r²SCAN predicts that Zn at the Σ11 [1-10] symmetric tilt grain boundary with (113) boundary plane in fcc Rh (substitutional (Rh replaced), solute loading 1.19 atoms per nm²) has a shortest Zn–Rh interatomic distance of 2.52 Å, a Q_Bader of solute Zn of 0.50 e and a normal expansion relative to the clean grain boundary of 0.00 Å.